Simulation summary

HSE06@PBE predicts that a neutral O vacancy (site 5 of 5) in Y2GeSiO7 [Cm] (33-atom cell) has a computed largest gap near EF of 3.702 eV and a computed HOMO-LUMO energy gap ΔEHL of 3.702 eV.
HSE06 predicts that the (11-20) surface of Na6SbBi [P-6m2] (13.4 Å film) has an ionization potential of 3.8 eV.
PBE+D3(BJ) predicts that a neutral Sb-on-In antisite in GaInSb2 [P3m1] (36-atom cell, from the pure elements) (remark: doubtful: it includes the strain energy of another functional's geometry) has a formation energy E_f of 1.3 eV.
PBE gives AuFeSe2 (11-20) [R3m] (6.2 Å thick) (remark: doubtful: the cells may differ in a second way, such as a distortion that only some of them made, so their differences needn't come from the stated change) an E_surf of 0.1 J/m^2.
LDA gives P substituting for S (site 2 of 7) in W4S7Se [Pm] (14.3% P) a computed largest gap near EF of 0.327 eV and a computed HOMO-LUMO energy gap ΔEHL of 0.000 eV.
PBE predicts that the (001) face of wulfenite (lead molybdate) (12.0 Å thick) (remark: doubtful: it includes the strain energy of another functional's geometry) has an E_surf of 0.3 J/m^2.
PBEsol gives lanthanum gallate [Imma] a unit-cell edge length a of 5.466 Å, a unit-cell parameter b of 7.734 Å, a c of 5.531 Å, a density of 7.290 g/cc, a mean nearest-neighbour (NN) spacing of 2.054 Å and a mean interatomic distance between gallium and its 6 nearest neighbouring atoms of 1.975 Å. In experiments on LaGaO3 (perovskite, Pnma), the density is 7.208 g/cm³ (from unit-cell volume).
HSE06@PBE gives Ge_Si× in Ge2SiN4 [Imma] (28-site supercell) a computed largest gap near EF of 3.444 eV and a computed HOMO-LUMO energy gap ΔEHL of 3.444 eV.
PBE gives SrPbCl4 (11-20) [R-3m] (10.0 Å thick) an electron affinity χ of 2.7 eV.
HSEsol gives WMo3S4Se4 [Cm] a computed largest gap near EF of 1.234 eV and a computed HOMO-LUMO energy gap ΔEHL of 1.234 eV.
PBEsol gives Cl_O in nitratine (sodium nitrate) [R-3c] (dopant: Cl, 16.7%) a computed largest gap near EF of 1.769 eV and a computed HOMO-LUMO energy gap ΔEHL of 0.000 eV.
PET-OMat-S (machine-learned potential) gives Pt_Ag in MgAg [P4/mmm] (+1.5% biaxial strain in the (001) plane, 1/16 doping) a substitution energy E_sub of -1.2 eV.